First-principles data

rev-vdW-DF2 predicts that the decomposition of chemisorbed or physisorbed CH3 to surface-bound CH2 and H on Hf/N-terminated HfN(100) (remark: this method missed its lab check; the program warned about an electronic state) has an activation barrier from the adsorbed reactant of 1.55 eV.
rev-vdW-DF2 gives the reaction Al(C2H5)2* → Al(C2H5)* + C2H5* on Al/Ni-terminated NiAl(110) (remark: this method missed its lab check; the saddle has no imaginary mode on a rigid slab) an activation barrier from the adsorbed reactant of 0.43 eV.
RPBE//rev-vdW-DF2 predicts that dissociation of adsorbed cyclo[CH2CH2CH2CH2CHCH] into cyclo[CH2CH2CH2CHCHCH]* and H* on Mo(111) has an activation barrier from the adsorbed reactant of 0.22 eV and an energy of the transition state relative to the gas-phase reactant of 0.12 eV.
optB88-vdW//rev-vdW-DF2 predicts that the reaction Ru(C6H6)(chd)* → Ru(cyclo[CH2CHCHCHCHCH])(C6H6)* + H* on Al-terminated RuAl(100) (chd: 1,3-cyclohexadiene) (remark: the same calculation in rev-vdW-DF2 missed its lab check; the barrier may be too low, as DFT didn't follow the whole path) has an activation barrier from the adsorbed reactant of 0.80 eV and an energy of the transition state relative to the gas-phase reactant of 0.05 eV.